Calculated properties

Compound  Symmetry  Case  Method  Remark  Result
WPtSe₃  P3, trigonal  -  r2SCAN+rVV10  -  theoretical density 9.71 g/cm^3; energy relative to competing phases 98 meV/atom; cohesive energy per atom 4.95 eV/atom; density of states at the Fermi level 0.16 per eV per atom
Y₃SiN₄H  P6₃mc, hexagonal  -  r²SCAN  -  theoretical density 4.87 g/cm^3; cohesive energy per atom 5.86 eV/atom
RuFeY₂C₂  P4₂/mcm, tetragonal  -  PBEsol  -  net magnetic moment μ 0.00 μ_B/atom
InPd₂Si  P2₁/m, monoclinic  -  r²SCAN  -  average volume per atom 17.1 Å^3/atom
ZnCu₃Te₄  P3m1, trigonal  -  r2SCAN+rVV10  -  net magnetic moment μ 0.00 μ_B/atom
WAl₂O₆  P3̄1m, trigonal  -  r²SCAN  -  average volume per atom 9.3 Å^3/atom
CoGa2Se3  C2/m  -  r2SCAN+rVV10  -  highest magnetic moment on any atom 1.39 Bohr magnetons; saturation magnetization 0.00 T; absolute spin polarisation at the Fermi level 0.00 %; energetic preference for ferromagnetism over the lowest-lying alternative ordering -101 meV per magnetic atom
Co₂MnO₆H  Pmn2₁, orthorhombic  (010) surface plane  r2SCAN+rVV10  -  WF 6.33 eV
NiCo₃  I4/mmm, tetragonal  -  PBEsol+DMFT at 600 K with a fixed double counting  -  spectral weight on magnetic ions normalised to the total at the poorer edge of the DMFT energy gap, assigned 0 if there is no gap or a broad band sets it 0.00 %
SnHfBaTe₅  C2/m, monoclinic  -  r²SCAN  -  ΔH_f -0.86 eV/atom
Ta2SiO7  P21  -  r2SCAN+rVV10  -  average volume per atom 13.2 Å^3/atom
In₄Zn₂HgSe₉  P1, triclinic  -  r2SCAN+rVV10  -  theoretical density 5.77 g/cm^3; energy relative to competing phases 11 meV/atom; cohesive energy per atom 3.10 eV/atom
Ir₂PtO₆  Pnma, orthorhombic  -  r²SCAN  the magnetic order is undecided  highest magnetic moment on any atom 0.17 Bohr magnetons; saturation magnetization 0.00 T; absolute spin polarisation at the Fermi level 0.00 %; energetic preference for ferromagnetism over the lowest-lying alternative ordering -2 meV per magnetic atom
cubic PbTiO3  Pm-3m  -  r²SCAN  -  theoretical smallest direct band-gap energy E_g,dir 1.92 eV
TcKPO₅  C2, monoclinic  -  HSE06  -  theoretical band-gap energy 2.73 eV
MgGeO2(OH)2  P21  -  HSE06+D3  -  theoretical band-gap energy 5.68 eV
SnTl₂ZnSr₂  Cm, monoclinic  -  r²SCAN  -  net magnetic moment μ 0.00 μ_B/atom
Sn₄FeMn  P4/nbm, tetragonal  -  r2SCAN with spin-orbit coupling in second variation  -  orbital magnetic moment of the most magnetic atom (r2SCAN) 0.010 Bohr magnetons
MoO2  P63/mmc  -  r2SCAN+rVV10  -  modulus of rigidity (G) 62 GPa; Young's modulus E 156 GPa
CrAlO₃  R3̄, rhombohedral  -  r2SCAN+U  -  incompressibility 244 GPa
Bi₄AlIn₃  P4̄3m, cubic  -  PBEsol  -  incompressibility 37 GPa
Cu₃Mn  Pm3̄m, cubic  -  r²SCAN  -  net magnetic moment μ 0.00 μ_B/atom
V₂MgCuO₆  Amm2, orthorhombic  -  r2SCAN+U  -  net magnetic moment μ 0.00 μ_B/atom
IrCaO₃F  Pn3̄, cubic  -  r²SCAN  -  theoretical band-gap energy 0.00 eV